{"compound": "Ga4AlSb5", "space_group": "R3m", "method": "PET-MAD-S 1.6+D3(BJ) (machine-learned potential)", "E_f [eV per atom]": -0.22}
{"compound": "Hf2Ti2As", "space_group": "P-3m1", "method": "WC", "remark": "doubtful: it includes the strain energy of another functional's geometry", "E_f [eV per atom]": -0.18}